DFT results

SiBCN glass (H atomic fraction 8%, model stoichiometry Si₂₈B₂₄N₅₄C₈H₁₀), one NO molecule, site of lowest insertion energy in one supercell, nearest atom of the unperturbed glass 2.65 Å from its center, tightest contact O–H 2.35 Å by PBE0-D3(BJ) on r2SCAN+rVV10 geometries (remark: not checked against measurements; the glass is a bond-switching model; the search can miss sites where the gas takes an electron or reacts; for the intact gas, which may also react with the glass) => E(host + dissolved gas) − E(host) − E(free gas) -0.32 eV
Ir_i in amorphous CaMgSi₂O₆, charge q = -1, EF − E_VBM = Eg/2, mean of the per-cell minimum-energy sites by HSE06 on r2SCAN geometries (remark: not checked against measurements; a learned potential made the glass) => solution energy relative to a free iridium atom -2.04 eV